DFT results

We ran TM on Zr3Ge2 (P4/mbm) and found that its density of states within about 0.4 eV of the Fermi energy is 0.725 states/eV per atom.

We ran optB86b-vdW on PtTa₂S₄Se₂ (C2/m, No. 12) and found that its density of states within about 0.4 eV of the Fermi energy is 0.154 states/eV per atom.

When a neutral missing Ti atom (site 2 of 3) in Ti₃Ta₄SiC₄ (P3m1, No. 156) (48-atom cell) is calculated with r2SCAN, the density of states within about 0.4 eV of the Fermi energy is 0.454 states/eV per atom.

When AgInSn (P2/m, No. 10) is calculated with HLE17, the density of states within about 0.4 eV of the Fermi energy is 0.397 states/eV per atom.

We ran r2SCAN on substitutional Ga on the Si site (5-fold site) in Y₂NbIr₄Si₃ (P4̄m2, No. 115) (1 in 12) and found that its density of states within about 0.4 eV of the Fermi energy is 0.544 states/eV per atom.

When a neutral missing Cu atom in Zr₄CuC₂N (R3̄m, No. 166) (32-atom cell) is calculated with r2SCAN+D3(BJ)-ATM, the density of states within about 0.4 eV of the Fermi energy is 0.488 states/eV per atom.

When NbNi2Sn (Fm-3m) is calculated with WC, the density of states within about 0.4 eV of the Fermi energy is 0.729 states/eV per atom.

When AgSn₂Sb (R3̄m, No. 166) is calculated with r2SCAN+SOC, the density of states within about 0.4 eV of the Fermi energy is 0.425 states/eV per atom.

When substitutional Au on the Pt site in SrPt₂GaAl (I4̄m2, No. 119) (1 in 10) is calculated with r2SCAN+SOC, the density of states within about 0.4 eV of the Fermi energy is 0.438 states/eV per atom.

We ran r2SCAN on substitutional Cu on the Ni site in L21 VNi₂Al (1 in 16) and found that its density of states within about 0.4 eV of the Fermi energy is 0.889 states/eV per atom.

When substitutional Bi on the Sn site in A15 Mo₃Sn (1 in 8) is calculated with HSE06, the density of states within about 0.4 eV of the Fermi energy is 0.459 states/eV per atom.

We ran r2SCAN on a neutral Mg-on-Sn antisite in MgYSn₂ (P4/mmm, No. 123) (32-atom cell) and found that its density of states within about 0.4 eV of the Fermi energy is 0.447 states/eV per atom.

When GdSn₃ (P4/mmm, No. 123) is calculated with PBEsol+U, the density of states within about 0.4 eV of the Fermi energy is 0.498 states/eV per atom and the highest spin moment of any atom is 6.948 μB.

We ran r2SCAN+SOC on RbLiHgF₆ (P312, No. 149) and found that its density of states within about 0.4 eV of the Fermi energy is 0.608 states/eV per atom.

When a neutral missing Pt atom (site 1 of 3) in Pt₅PdGe₂Si (Cm, No. 8) (27-atom cell) is calculated with HSE06, the density of states within about 0.4 eV of the Fermi energy is 0.166 states/eV per atom.

When substitutional Bi on the Sc site (site 2 of 2) in Sc₃Hf₂ZrN₆ (C2/m, No. 12) (1 in 12) is calculated with HSE06, the density of states within about 0.4 eV of the Fermi energy is 0.200 states/eV per atom.

When Ag₅BiTe₆ (C2/m, No. 12) is calculated with TM, the density of states within about 0.4 eV of the Fermi energy is 0.526 states/eV per atom.

We ran HSE06+D3(BJ) on HfTaSn₂S₈ (C2/m, No. 12) and found that its density of states within about 0.4 eV of the Fermi energy is 0.171 states/eV per atom.

When a neutral Sb-on-Ni antisite in Ni₃Sb (Pm3̄n, No. 223) (32-atom cell) is calculated with HSE06, the density of states within about 0.4 eV of the Fermi energy is 0.460 states/eV per atom.

We ran r2SCAN+rVV10 on substitutional Nb on the Mo site (12-fold site) in Mo₃B₂ (P4/mbm, No. 127) (1 in 18) and found that its density of states within about 0.4 eV of the Fermi energy is 0.484 states/eV per atom.

We ran BEEF-vdW on Mo₁₂IrNiAl₂ (Pmm2, No. 25) (remark: doubtful: the average over energy may be far from the value at the Fermi level itself, and can even change the other way) and found that its density of states within about 0.4 eV of the Fermi energy is 0.824 states/eV per atom.

We ran r2SCAN on a neutral Al-on-In antisite (site 2 of 4) in In₂Al₂N₃As (Pm, No. 6) (32-atom cell) and found that its density of states within about 0.4 eV of the Fermi energy is 0.105 states/eV per atom.

We ran PBEsol on Sc substituting for Ca (site 1 of 2) in Ca3MnN4 (Pmn21) (1 in 12) and found that its density of states within about 0.4 eV of the Fermi energy is 0.308 states/eV per atom, its spin polarisation near the Fermi level is 91.65 %, its total spin moment m_s of the cell is 5 μB and its highest spin moment of any atom is 1.064 μB.

When Cd₄Pt₄SiGe₃ (Pm, No. 6) is calculated with r2SCAN+rVV10, the density of states within about 0.4 eV of the Fermi energy is 0.305 states/eV per atom.

We ran HSE06 on HfNi₆Ge₆ (P6/mmm, No. 191) and found that its density of states within about 0.4 eV of the Fermi energy is 0.394 states/eV per atom.

When Ba substituting for Ca in CaPd2Sb (Pnma) (1 in 8) is calculated with PBEsol, the density of states within about 0.4 eV of the Fermi energy is 0.328 states/eV per atom.

We ran PBEsol on CaCu₈Zn₄ (C2/m, No. 12) and found that its density of states within about 0.4 eV of the Fermi energy is 0.353 states/eV per atom.

We ran PBEsol on TaNb₅W₄Mo₂ (I4mm, No. 107) and found that its density of states within about 0.4 eV of the Fermi energy is 0.702 states/eV per atom and its excess enthalpy over a mechanical mixture of P4/mmm Ta₃W₂Mo and P4/mmm Nb₃W₂Mo is -0.707 meV atom⁻¹.

We ran r2SCAN on Gd substituting for La in BaLaO (P4/nmm) (1 in 8) (remark: doubtful: the cell isn't fully relaxed) and found that its density of states within about 0.4 eV of the Fermi energy is 0.624 states/eV per atom, its spin polarisation near the Fermi level is 12.74 %, its total spin moment m_s of the cell is 8.96 μB and its highest spin moment of any atom is 6.956 μB.

We ran r2SCAN on a neutral Pd-on-Fe antisite in WFePd₆ (P4/mmm, No. 123) (32-atom cell) and found that its density of states within about 0.4 eV of the Fermi energy is 0.589 states/eV per atom, its spin polarisation near the Fermi level is -18.09 %, its total spin moment m_s of the cell is 13.85 μB and its highest spin moment of any atom is 3.630 μB.

We ran LAK on 6R-TaS₂ (remark: doubtful: a reported test of magnetic order or of stability may not show what is said of it) and found that its density of states within about 0.4 eV of the Fermi energy is 0.499 states/eV per atom.

When substitutional Cl on the B site in Mg₂Rh₅GaB₂ (P4/mbm, No. 127) (1 in 8) is calculated with PBEsol, the density of states within about 0.4 eV of the Fermi energy is 0.303 states/eV per atom.